DFT results

We ran rev-vdW-DF2 on neutral V_Si (next to 1 Ge, 1 Si and 2 Sn) in Sn3Ge3Si (Cm) (42-atom simulation cell) (remark: doubtful: a label or description may not fit the structure that was computed) and found that its density of states within about 0.4 eV of the Fermi level is 0.211 states/eV per atom.
We ran DFT (LDA) on intermetallic Ag3In (I4/mmm) and found that its density of states within about 0.2 eV of the Fermi level is 0.316 states/eV per atom and its mean Fermi velocity is 11.62 10⁵ m/s.